DFT results

According to RPBE//rev-vdW-DF2, HCO adsorbed on Ru(10-15) precovered with 0.6 cymene per nm² (1.69 nm² cell, cymene: p-cymene) (remark: the same calculation in rev-vdW-DF2 missed its lab check on clean surfaces; the search may have missed a lower arrangement of the layer) has a formation energy relative to CH4(g), H2O(g) and H2(g) of 1.49 eV.